Simulation summary

With PBE, we obtain for the (101) surface of Ti2Ag (space group I4/mmm) (11.4 Å film) a work function of 3.44 eV. Calculations on the (0001) surface of Lu (space group P63/mmc) (16.4 Å film) with r²SCAN yield a work function of 3.47 eV. Experimentally, Lu (P63/mmc) has a work function of 3.14 eV (thermionic). With RPBE, we obtain for RuRh(11-20) (space group P-6m2, hexagonal) (5.4 Å thick) a work function of 4.41 eV. Calculations on orthorhombic NiGe(010) (7.0 Å thick) with PBE yield a work function of 4.55 eV. With MS2, we obtain for OsRuAl4(100) (space group C2/m, monoclinic) (8.4 Å thick) a work function of 3.08 eV. Calculations on Ir2Cu(101) (space group I4/mcm, tetragonal) (7.1 Å thick) with PW91 yield a work function of 4.70 eV. Calculations on a slab cut parallel to the (010) plane of TaMo (slab thickness ca. 14 Å, Miller indices {110} referred to the underlying cubic lattice) with PBEsol yield a work function of 4.74 eV. Calculations on a slab cut parallel to the (11-20) plane of SrAlGe (~11 Å thick, indexed on the ordered crystal's axes) with PBEsol+D3(BJ) yield a work function of 3.79 eV. With PBE, we obtain for the (010) surface of Mo2C (space group Pbcn) (6.1 Å film) a work function of 4.17 eV. As measured, Mo2C (phase not stated) has a work function of 4.74 eV. With PBE, we obtain for CoNiGeSi(010) (space group Pmc21, orthorhombic) (17.3 Å thick) a work function of 4.00 eV. Calculations on the (110) surface of TiGeSi (space group F222) (8.5 Å film) with PBEsol yield a work function of 4.07 eV. Calculations on the (010) surface of CaZrCo4Si4 (space group C2/m) (5.7 Å film) with PBEsol yield a work function of 4.29 eV. Calculations on ordered W0.6Mo0.4(110) (space group C2/m, monoclinic) (8.4 Å thick) with PBE yield a work function of 4.19 eV. With PBE, we obtain for ε-Ag3Sn(100) (space group Pmmn, orthorhombic) (9.6 Å thick) a work function of 4.46 eV. With WC, we obtain for beta-Sn(101) (space group I41/amd, tetragonal) (14.2 Å thick) a work function of 4.03 eV. When Sn (white tin, I41/amd) is measured, the work function is 4.4 eV. With PBE, we obtain for orthorhombic PtSi(001) (space group Pnma, orthorhombic) (12.0 Å thick) a work function of 4.71 eV. When PtSi (Pnma) is measured, the work function is 5.4 eV (approximate mid-value of reported values).